bare Cu(111) vs. a-Ta$_{2}$O$_{5}$ (4.7 OH/nm²), initial uptake of HfCl4 after the inhibitor ethanol (100 Pa; a layer with a one-molecule gap in each cell wherever it stays), precursor pressure of 10 Pa by transition-state theory on optB88-vdW//r2SCAN+rVV10 (no better than guessing on published processes) (remark: r2SCAN+rVV10 missed its lab check on sticking probabilities; first steps on ideal surfaces, not a film's selectivity; one patch of a glass that a learned potential made; the limits are for a further step that takes 1 s or no time; the slab has a lower form; this approach missed its lab check on selectivity; uptake on Ta2O5 may be too low) => lower limit of log_10[R$_{uptake}$(Cu(111))/R$_{uptake}$(Ta$_{2}$O$_{5}$)] at 150 °C -8.1, lower limit of log_10[R$_{uptake}$(Cu(111))/R$_{uptake}$(Ta$_{2}$O$_{5}$)] at 250 °C -9.6, lower limit of log_10[R$_{uptake}$(Cu(111))/R$_{uptake}$(Ta$_{2}$O$_{5}$)] at 350 °C -10.6, upper estimate of log10 of the uptake rate on Cu(111) relative to Ta$_{2}$O$_{5}$ at 150 °C 0.0, upper estimate of log10 of the uptake rate on Cu(111) relative to Ta$_{2}$O$_{5}$ at 250 °C 0.0, upper estimate of log10 of the uptake rate on Cu(111) relative to Ta$_{2}$O$_{5}$ at 350 °C 0.0